Computed values

Compound, Space group, System, Method, Result
Br₂Cs₄FH, Cmmm, (010) plane strained biaxially by -3.6%, PBE, longest distance from Cs to its first shell of neighbours 3.045 Å; strain normal to the (010) plane 3.209 %
Br₃Cl₃Cs₂Ge₂, Cm, (001) plane strained biaxially by +2.4%, LDA, longest distance from Cs to its first shell of neighbours 3.895 Å; strain normal to the (001) plane -0.514 %